{"formula": "Y2AsN", "sg": "P4/mmm, No. 123", "xc": "DFT (r2SCAN)", "ω_max(Γ) of the simulation cell [cm⁻¹]": 287.0}
{"formula": "LiCuGa2S4", "sg": "I-4, No. 82", "xc": "SevenNet-0 (machine-learned potential)", "ω_max(Γ) of the simulation cell [cm⁻¹]": 352.3}
{"formula": "La3LuAg4O4", "sg": "I4mm, No. 107", "xc": "MACE-MPA-0 (machine-learned potential)", "ω_max(Γ) of the simulation cell [cm⁻¹]": 517.8}
{"formula": "CsRbNa2Zr2O6", "sg": "Amm2, No. 38", "xc": "DFT (r2SCAN)", "ω_max(Γ) of the simulation cell [cm⁻¹]": 717.0}
{"formula": "La2OTe2", "sg": "Ibam, No. 72", "xc": "DFT (r2SCAN)", "ω_max(Γ) of the simulation cell [cm⁻¹]": 387.4}
{"formula": "IrNiGe4", "sg": "P4/mmm, No. 123", "xc": "PET-OMat-S (machine-learned potential)", "ω_max(Γ) of the simulation cell [cm⁻¹]": 243.7}
{"formula": "EuLaZnIn", "sg": "Imm2, No. 44", "xc": "PET-OMat-S (machine-learned potential)", "ω_max(Γ) of the simulation cell [cm⁻¹]": 112.5}
{"formula": "CsIS2O", "sg": "Cm, No. 8", "xc": "r2SCAN+D3(BJ)-ATM", "ω_max(Γ) of the simulation cell [cm⁻¹]": 753.6}